Simulation summary

- gas-phase transition state leading from SiCl3(CH2CH2CH3) + Si(NH2)(OSiH3)3 to SiCl2(NH2)(CH2CH2CH3) + SiCl(OSiH3)3, singlet path, step 2 of 2; second reactant: a molecular model of an amino group on oxide; surface modeled: silicon oxynitride: ωB97X-D3(BJ) Si-Cl distance (bond that the reaction breaks) 3.74 Å, Si-Cl Mayer bond order (bond that the reaction breaks) 0.03, Si-N distance (bond that the reaction breaks) 1.87 Å, Si-N Mayer bond order (bond that the reaction breaks) 0.81, Si-N distance (bond that the reaction forms) 1.81 Å, Si-N Mayer bond order (bond that the reaction forms) 0.97